Simulation summary

1. Li3LaSe3 (R-3): DFT-r2SCAN convex hull distance ΔE_hull 26 meV per atom, cohesive energy of the solid 4.05 eV/atom, crystal density 3.90 g/cm3
2. NaAlSi3O8 (P-1): DFT-r2SCAN bulk modulus divided by modulus of rigidity 1.68, longitudinal wave velocity 6.49 km s⁻¹, shear-wave speed cs 3.74 km s⁻¹, Debye velocity 4.15 km s⁻¹, ΘD 529 K, theoretical minimum κL 1.4 W m⁻¹ K⁻¹ [experiment: longitudinal speed of sound 6060 m/s (albite, isotropic average, natural mineral), transverse speed of sound 3.75 km/s (albite)]
3. MgNiGe2O6 (C2/c): r²SCAN+U bulk modulus divided by modulus of rigidity 2.33, longitudinal wave velocity 6.45 km s⁻¹, shear-wave speed cs 3.37 km s⁻¹, Debye velocity 3.77 km s⁻¹, ΘD 494 K, theoretical minimum κL 1.4 W m⁻¹ K⁻¹
4. Rb2ScPaS4 (P2/m): r²SCAN+rVV10 absolute local spin moment on Sc including SOC 0.20 μ_B, absolute local spin moment on Pa including SOC 0.96 μ_B
5. CaZn2In2 (I4/mmm): DFT-r2SCAN average volume per atom 22.3 Å³ per atom
6. Fe7Co (Im-3m): DFT-r2SCAN average Bader charge of Fe 0.04 e, average Bader charge of Co -0.26 e
7. LaCo2Ga2B (P4/mmm): DFT-r2SCAN unscreened plasma frequency 3.34 eV, Fermi-surface rms average of vF 4.09 ×10⁵ m/s, ρ0λ product 19.8 ×10⁻¹⁶ Ω m², ħω_p,min 2.57 eV, highest plasma frequency ωp in any direction 3.67 eV, resistivity–mean free path product along the best axis 16.9 ×10⁻¹⁶ Ω m²
8. ScRhGa2 (Cmcm): DFT-r2SCAN shear modulus μ 29.2 GPa, modulus of elasticity 81.1 GPa, Poisson's ratio (μ) 0.39, crystal density 7.23 g/cm3, incompressibility K 123 GPa, universal elastic anisotropy index 8.7
9. LaTiTaGe2 (I-4m2): DFT-r2SCAN closest Ta–Ge contact distance 2.66 angstrom, closest Ti–Ge contact distance 2.66 angstrom, closest La–Ge contact distance 3.22 angstrom
10. NiRuAl2 (P4/mmm): DFT-r2SCAN shear modulus μ 128 GPa, modulus of elasticity 317 GPa, Poisson's ratio (μ) 0.24, crystal density 7.10 g/cm3, incompressibility K 202 GPa, universal elastic anisotropy index 0.06
11. Bi2Sn2S5 (P-3m1): r²SCAN+rVV10 splitting of the top two valence bands 0.58 eV
12. La8RhIr3Au4 (R-3m): DFT-r2SCAN ε″ (interband, 0.5 eV) 56, ε″ (interband, 0.75 eV) 18, ε″ (interband, 1 eV) 15, ε″ (interband, 1.25 eV) 23, ε″ (interband, 1.5 eV) 28, ε″ (interband, 2 eV) 15
13. CH5NaO6P2 (P21/c): r²SCAN+rVV10 elastic constant C11 54.9 GPa, elastic constant C12 12.9 GPa, elastic constant C13 26.8 GPa, elastic constant C22 59.8 GPa, elastic constant C23 13.4 GPa, elastic constant C33 47.5 GPa
14. LaCoBN (P4/nmm): DFT-r2SCAN incompressibility 172 GPa
15. Tl2Ge3Br8 (C2/m): r²SCAN + spin-orbit coupling r2SCAN gap with SOC 2.39 eV
16. MnIn2PaO6 (R3): r²SCAN+U μ_Mn 4.28 μ_B, μ_Pa 0.67 μ_B